Simulation summary

r²SCAN gives Cs2Cu2Cd2Se3S in Cm (+1.5% uniaxial strain along [100]) a hole conductivity effective mass (directional harmonic mean) of 1.422 m_e, a strain energy of 0.465 meV per atom and a uniaxial stress (tension positive) of 0.334 GPa.
TM gives S$_{3}$SeTe$_{2}$Ti$_{3}$ in Cm, no. 8 (remark: doubtful: it includes the strain energy of another functional's geometry) an E$_{form}$ of -1.0 eV per atom.
r²SCAN gives D019 Co$_{3}$Mo (+1% biaxial strain in the (0001) plane, other dimensions held) a calculated electronic band gap of 0.0 eV.
PET-OMat-S+D3(BJ) (machine-learned potential) predicts that Ga$_{7}$InSe$_{5}$Te$_{3}$ in P3m1, no. 156 has an E$_{form}$ of -0.4 eV per atom.
BEEF-vdW gives H$_{2}$Mg$_{2}$O$_{3}$ in P-3m1, no. 164 a calculated electronic band gap of 3.5 eV.
PBEsol+SOC gives K3CeP2S8 in P21/c a max. atomic spin moment m$_{s}$ of 0.863 Bohr magnetons and a max. abs. orbital moment on a single atom of 0.923 Bohr magnetons.
HSE predicts that AgHRaS in P4/nmm, no. 129 has a calculated minimum direct band gap of 2.397 eV and a hole conductivity effective mass (directional harmonic mean) of 0.868 m_e.
PET-OMat-S (machine-learned potential) gives zinc-blende GeSi (-1% uniaxial strain along [001]) a cell volume per atom of 22 Å3/atom.
r²SCAN predicts that As$_{4}$BiLa$_{5}$ in I4/mmm, no. 139 (-3% uniaxial strain along [110]) has a mean transverse strain ε$_{trans}$ of 0.406 %.
LDA+U predicts that NiO$_{6}$Sr$_{2}$Ta in Fm-3m, no. 225 (no spin) (remark: doubtful: it includes the strain energy of another functional's geometry) has an energy with respect to the ferromagnetically initialized state of 1035 meV per Ni atom.
rVV10 predicts that CClN in Pmmn, no. 59 (at 3 GPa) (remark: doubtful) has a hole conductivity effective mass (directional harmonic mean) of 1.987 m_e.
GGA-PBEsol predicts that HgZn4SSe4 in R3m has an E$_{form}$ of -0.6 eV per atom.